Simulation summary

Task: estimate the r²SCAN result for the (110) surface plane of Ti₂CoAl₂Si (Cmcm, no. 63).
Answer: E_vac − E_F 3.90 eV

Task: estimate the r²SCAN+rVV10 result for the (0001) surface plane of NiPt₂ (P-3m1, no. 164) (ISPIN = 1).
Answer: E_vac − E_F 5.54 eV

Q: What does r²SCAN give for the (10-12) surface plane of Cr₂AlC MAX phase (P6₃/mmc, no. 194)?
A: The E_vac − E_F is 4.16 eV.

Task: estimate the r²SCAN result for the (01-16) surface plane of Mg₂Sn₅Te₈ (P-3m1, no. 164).
Answer: E_vac − E_F 4.87 eV

Q: What does r²SCAN give for the (001) surface plane of CsSrRu₄Ge₂As₂ (P4/mmm, no. 123)?
A: The E_vac − E_F is 0.96 eV.

Q: What does r²SCAN give for the (110) surface plane of Cu₃Al (I4/mmm, no. 139)?
A: The E_vac − E_F is 4.59 eV.

Task: estimate the r²SCAN result for the (112) surface plane of ZrPt₈Si₄ (I4/mmm, no. 139).
Answer: E_vac − E_F 5.04 eV

Task: estimate the r²SCAN result for the (101) surface plane of Mg₃Ni₂ (P4₂/mnm, no. 136) (ISPIN = 1).
Answer: E_vac − E_F 3.77 eV

Q: What does r²SCAN give for the (112) surface plane of TiPd₂ (I4/mmm, no. 139)?
A: The E_vac − E_F is 4.08 eV.

Q: What does r²SCAN give for the (0001) surface plane of In₄Hf₉N₆ (P-6m2, no. 187)?
A: The E_vac − E_F is 4.04 eV.

Q: What does r²SCAN give for the (0001) surface plane of Mg₆Cd₂Ti₄O₇ (P-3m1, no. 164)?
A: The E_vac − E_F is 4.54 eV.

Q: What does PBEsol give for the (001) surface of U3Hf5C8 (C2/m)?
A: The E_vac − E_F is 2.42 eV.

Q: What does r²SCAN give for the (100) surface plane of Mn₃N₄ (Pnma, no. 62)?
A: The E_vac − E_F is 3.99 eV.

Task: estimate the r²SCAN+U+rVV10 result for the (01-18) surface plane of Ag₂CoO₂ (R-3m, no. 166) (ISPIN = 1).
Answer: E_vac − E_F 4.84 eV

Task: estimate the r²SCAN result for the (110) surface plane of Zr₂CO (P4/mmm, no. 123).
Answer: E_vac − E_F 2.73 eV

Task: estimate the r²SCAN result for the (20-21) surface plane of ZrIrBe (P-62m, no. 189).
Answer: E_vac − E_F 4.14 eV

Q: What does r²SCAN give for the (110) surface plane of Mg₂CuZn₃ (P4₃32, no. 212)?
A: The E_vac − E_F is 4.32 eV.

Q: What does r²SCAN give for the (10-11) surface plane of Ni₃CoTe₈ (R-3m, no. 166) (ISPIN = 1)?
A: The E_vac − E_F is 4.65 eV.

Task: estimate the r²SCAN result for the (021) surface plane of Zr₄NbSi₄ (Pnma, no. 62).
Answer: E_vac − E_F 3.94 eV

Task: estimate the r²SCAN result for the (100) surface plane of VNiPt₂ (Pmmn, no. 59) (ISPIN = 1).
Answer: E_vac − E_F 5.15 eV

Task: estimate the r²SCAN result for the (001) surface plane of Ta₃Ga₂Si₄ (Fddd, no. 70).
Answer: E_vac − E_F 4.01 eV

Task: estimate the r²SCAN result for the (211) surface plane of Cr₃B₂ (P4/mbm, no. 127).
Answer: E_vac − E_F 4.45 eV

Task: estimate the r²SCAN result for the (0001) surface plane of Zr₁₉N₂₀ (P-3m1, no. 164).
Answer: E_vac − E_F 6.66 eV

Task: estimate the r²SCAN result for the (010) surface plane of Pd₂CuB (Cmcm, no. 63).
Answer: E_vac − E_F 5.38 eV

Q: What does r²SCAN+D4 give for the (11-23) surface plane of SbTe₂ (R-3m, no. 166)?
A: The E_vac − E_F is 4.86 eV.

Q: What does r²SCAN give for the (001) surface of ReAl2 (I4/mmm)?
A: The E_vac − E_F is 3.42 eV.

Task: estimate the r²SCAN+rVV10 result for the (210) surface plane of IrSb₂ (Pa-3, no. 205).
Answer: E_vac − E_F 4.65 eV

Q: What does r²SCAN give for the (150) surface plane of V₂WC₃ (Immm, no. 71)?
A: The E_vac − E_F is 4.24 eV.

Q: What does r²SCAN give for the (110) surface plane of Ta₂WN₅ (C2/m, no. 12)?
A: The E_vac − E_F is 3.86 eV.

Q: What does r²SCAN give for the (10-13) surface of TiMoC2 (P63/mmc)?
A: The E_vac − E_F is 3.88 eV.

Task: estimate the r²SCAN result for the (110) surface plane of antiperovskite Ni₃ZnN (ISPIN = 1).
Answer: E_vac − E_F 4.73 eV

Task: estimate the r²SCAN result for the (0001) surface plane of Zr₃TlP₂S₂ (R-3m, no. 166).
Answer: E_vac − E_F 2.52 eV